Computed values

crystal, system, theory, remark, activation barrier relative to the adsorbed reactant [eV], activation barrier for the back reaction starting from separately adsorbed products [eV]
reaction Mo(cyclo[C(CH2)CHCHCHCHCH])(PhMe)* → Mo(PhMe)* + cyclo[C(CH2)CHCHCHCHCH]* on Mo(110) precovered with 9.1 O per nm², 1.75 nm² of surface per periodic cell, RPBE//rev-vdW-DF2, the saddle has no imaginary mode on a rigid slab; the saddle is mainly another motion than the bond's breaking, 0.24, 1.24